Calculated properties

AgCu₇ (P-6m2) by optB88-vdW => volume 12.7 A^3/atom
Zn₃HgS₄ (P3m1), (11-20) slab, 5.8 Å film by PBEsol => valence band maximum below the vacuum level 6.08 eV
Os₂PbSnBa₂O₁₂ (C2) by SevenNet-0 (machine-learned potential) => volume 17.1 A^3/atom
Zn₄Pt₂Ba, (100)-oriented film, about 8 Å thick (on the ordered crystal's own axes), with Mg for the outermost Zn by PBEsol => mean NN distance 2.610 Å, distance between the outermost atomic planes 8.577 Å, shortest interatomic distance between a substituted site and the remainder of the film 2.540 Å
HfSSe (C2/m), sheet, 5 layers by rVV10 => cleaving energy 0.38 J/m2
GaAlBe₂Si₂N₆ (P1) by PBEsol => bulk modulus B 215 GPa
GeO₂ (Pna2₁), (010) slab, 14.3 Å film by HSEsol (remark: doubtful: it includes the strain energy of another functional's geometry) => specific surface energy 1.64 J/m2
In₂ZnMg₆ (P-62m) by r2SCAN+SOC => density of states within about 0.4 eV of the Fermi energy 0.364 states/eV per atom
InAl7P2As6 (Pm), neutral As interstitial, 32-atom cell by r2SCAN => largest host-atom relaxation distance 1.160 Å
HfZr2CN2 (I4/mmm), (100) surface, 9.7 Å film by MS0 => work function Φ 2.80 eV
fcc Ir, (311) slab, 3.5 Å film by r2SCAN+SOC => density of states within about 0.2 eV of the Fermi energy 1.482 states/eV per atom
Cd₃Mg₂SSe₄ (R3m), (11-20) slab, 4.2 Å film by HSE06 => EA 3.33 eV
Pd₃PtP (C2/m), point defect Ir_{Pt}, 1 in 6 by MACE-MPA-0 (machine-learned potential) => substitutional energy 0.55 eV
Pb₂FeLiO₆ (R3), point defect V_{O} (q = 0) (next to 1 Fe), 40-atom cell by HSE06 => density of states within about 0.4 eV of the Fermi energy 0.033 states/eV per atom, spin polarization around the Fermi energy -10.38 %, total magnetic moment per cell 8 Bohr magnetons, max. atomic spin moment ms 3.171 Bohr magnetons
Ta₃SrO₆ (R3m), point defect V_{Ta} (q = 0), 50-atom cell, from the pure elements by rMS-RPBEl (remark: doubtful: it includes the strain energy of another functional's geometry) => E_f -1.19 eV
Cu₂Au₄Ba₃ (C2/m), (110) slab, 8.5 Å film by SOGGA => computed band gap 0.00 eV
GaPd₂Sr₂, (100)-oriented film, about 10 Å thick (on the ordered crystal's own axes) by HSE06 => density of states within about 0.2 eV of the Fermi energy 0.406 states/eV per atom
CuPdBaSi (R3m), point defect Ag_{Cu}, 25% Ag by r2SCAN => unit-cell parameter a 4.299 Å, cell parameter along the c axis 16.98 Å, mean dopant-site bond length (CN = 6) 2.674 Å, change in cell volume per atom 2.048 %
IrGe2 (Fm-3m), Si substituting for Ge, 1 in 16 by PBEsol => density of states within about 0.4 eV of the Fermi energy 0.441 states/eV per atom
Rh₂ZrSc (Fm-3m), (110) slab, 9.1 Å film by HSE06 => density of states within about 0.2 eV of the Fermi energy 0.387 states/eV per atom
CuPt₃Mn (Cmcm), (001) slab, 5.8 Å film by r2SCAN (remark: not the ground state) => net magnetic moment μ 0.96 μB/atom
CeCuOTe (P4/nmm), (100) surface, 12.1 Å film by PBEsol+SOC (remark: doubtful) => work function Φ 2.50 eV
Al₅In (P4/mmm), (110) slab, 8.3 Å film by PBEsol => computed band gap 0.00 eV
W₃V₃N₄ (P4mm), point defect v_{V} (q = 0) (site 2 of 3), 40-atom cell by r2SCAN-L => density of states within about 0.4 eV of the Fermi energy 0.498 states/eV per atom
Mn₄CaGe₆ (I-42m) by HSE06 => computed band gap 0.00 eV
SnPt₂Ca₂ (Immm), (100) slab, 4.4 Å film by HSE06 => work function Φ 3.28 eV
NbW4Mo (Amm2), Hf substituting for Nb, 1 in 6 by r2SCAN => density of states within about 0.4 eV of the Fermi energy 0.407 states/eV per atom
Zr₂Sr₂Sb₂OF₂ (I4/mmm) by r2SCAN => unit-cell parameter a 4.350 Å, cell parameter along the c axis 20.49 Å
Mo₃NbAs₆ (Cm), point defect V_{Mo} (q = 0) (next to 6 As, 3 Mo and 2 Nb), 30-atom cell by r2SCAN => average outward breathing displacement of the defect's nearest neighbours -0.003 Å, largest host-atom relaxation distance 0.141 Å
β-Ga₂Se₃ (Cc), point defect Mo_{Ga} (site 1 of 2), 1 in 12 by r2SCAN => substitutional energy 2.38 eV
t-HfO₂, point defect W_{Hf}, 1 in 16 by PBEsol (remark: doubtful: two programs disagree under PBEsol) => max. atomic spin moment ms 1.069 Bohr magnetons
GaMg (P-6m2), (11-20) slab, 7.9 Å film by HSE12 => density of states within about 0.2 eV of the Fermi energy 0.302 states/eV per atom